Computed values

- In₂Ga₂BAs₅ (Cm), (010)-oriented surface, 4.0 Å film: MACE-MPA-0 (machine-learned potential) surface energy 0.3 J/m²
- HfSn2GeO8 (Immm), (010) surface, 10.0 Å film: DFT-PBEsol surface energy 1.1 J/m²
- CsCdTlCl6 (P312), (11-20) surface, 13.6 Å film: DFT (r2SCAN) surface energy 0.2 J/m²
- Li₂IrSi₃ (P6₃/mmc), (10-10)-oriented surface, 8.6 Å film: r2SCAN+SOC (remark: doubtful: it includes the strain energy of another functional's geometry) surface energy 1.0 J/m²
- In2Ga3AsSb4 (Imm2), (100) surface, 8.7 Å film: HSE03 (remark: doubtful: it includes the strain energy of another functional's geometry) surface energy 0.4 J/m²
- Nb₃WMo₂ (Imma), (001)-oriented surface, 20.3 Å film: WC (remark: doubtful: it includes the strain energy of another functional's geometry) surface energy 3.0 J/m²
- V₃Mo₂ (R-3m), (11-20)-oriented surface, 8.5 Å film: WC (remark: doubtful: it includes the strain energy of another functional's geometry) surface energy 2.9 J/m²
- Al₂GaP₂As (Imm2), (010)-oriented surface, 7.8 Å film: DFT (LDA) (remark: doubtful: it includes the strain energy of another functional's geometry) surface energy 1.0 J/m²